Calculated properties

formula, symmetry, case, theory, remark, result, experiment
P2 Sn1 Zn1, #122, fixed ZnGeP₂ cell, DFT (PBE), -, hole mass (harmonic mean over directions) 0.185 m_e, -
Li4 N2 Sr1, #141, -1.5% biaxial (001) strain at constant perpendicular cell length, DFT (PBEsol), -, "hole mass (harmonic mean over directions) 4.180 m_e; energy relative to the unstrained cell 3.332 meV/atom; mean in-plane stress, positive in tension -2.296 GPa", -
Pb1 S2 Zn1, #8, under biaxial strain of +0.75% in the (010) plane, DFT (PBEsol), -, "hole mass (harmonic mean over directions) 0.465 m_e; energy relative to the unstrained cell 0.156 meV/atom; mean in-plane stress, positive in tension 0.479 GPa", -
Al2 As1 In1 P2, #156, +2.25% shear deformation between [1-100] and [11-20], DFT (LDA), -, hole mass (harmonic mean over directions) 0.218 m_e; energy relative to the unstrained cell 1.555 meV/atom; shear stress 0.991 GPa, -
Ge1 O8 Si2 Ti1, #71, +2% biaxial (100) strain at constant perpendicular cell length, DFT (LDA), -, hole mass (harmonic mean over directions) 1.614 m_e, -
Mg1 S4 Zn3, #6, -, DFT (PBEsol), -, hole mass (harmonic mean over directions) 0.453 m_e, -
Cu2ScGaO4, P-3m1, -, DFT (LDA), -, hole mass (harmonic mean over directions) 1.375 m_e, -
4H-SiC, #186, -, DFT (PBEsol), -, hole mass (harmonic mean over directions) 0.613 m_e, "hole mass 1 m_e (4H, density-of-states)"
As1 Na6 P1 S4 Se4, #1, under biaxial strain of +1% in the (001) plane, PBEsol+D3(BJ), -, hole mass (harmonic mean over directions) 0.880 m_e, -
HfSnO4, I41/a, at 8 GPa, DFT (r2SCAN), doubtful, hole mass (harmonic mean over directions) 1.980 m_e, -
Al1 Ga1 In1 O6 Sc1, #8, uniaxial strain ∥ [010]: -0.8%, DFT (PBE), doubtful, hole mass (harmonic mean over directions) 4.998 m_e, -
Se1 Sr1, #225, -, DFT (r2SCAN), -, hole mass (harmonic mean over directions) 0.471 m_e, -
GaAl3P2As2, Pm, +0.8% uniaxial strain along [001], DFT (LDA), -, hole mass (harmonic mean over directions) 0.244 m_e, -
tetragonal BaO2, I4/mmm, -, DFT (PBEsol), doubtful, hole mass (harmonic mean over directions) 2.678 m_e, -
Lu2 Nb1 O8 Ta1, #71, -, DFT (r2SCAN), -, hole mass (harmonic mean over directions) 2.329 m_e, -
Hf1 O4 Zr1, #7, under biaxial strain of -1.6% in the (001) plane, DFT (r2SCAN), -, "hole mass (harmonic mean over directions) 2.133 m_e; energy relative to the unstrained cell 8.336 meV/atom; mean in-plane stress, positive in tension -7.061 GPa", -
Al1 In2 O6 Sc1, #187, fixed ScGa₂AlO₆ cell, r2SCAN+rVV10, doubtful, hole mass (harmonic mean over directions) 2.432 m_e, -
N4 Si2 Zr1, #6, uniaxial strain ∥ [010]: -2.4%, DFT (PBE), doubtful, hole mass (harmonic mean over directions) 1.403 m_e, -
F2 O1 Pb2, #12, -, r2SCAN+rVV10, -, hole mass (harmonic mean over directions) 0.770 m_e, -
Bi1 Li3 Te3, #161, -, DFT (LDA), -, hole mass (harmonic mean over directions) 0.564 m_e, -
S2 Se1 Zn3, #156, under biaxial strain of +3% in the (0001) plane, optB88-vdW, -, "hole mass (harmonic mean over directions) 0.380 m_e; energy relative to the unstrained cell 14.57 meV/atom; mean in-plane stress, positive in tension 3.593 GPa", -
matlockite (PbFCl), #129, under biaxial strain of +3% in the (001) plane, DFT (LDA), -, hole mass (harmonic mean over directions) 1.479 m_e, -
Ge1 Mg2 N4 Sn1, #7, "uniaxially strained by +2% along [001], zero transverse strain", DFT (PBE), -, hole mass (harmonic mean over directions) 0.508 m_e, -
F1 Rb2 Te2 Y1, #65, -, DFT (PBE), -, hole mass (harmonic mean over directions) 0.551 m_e, -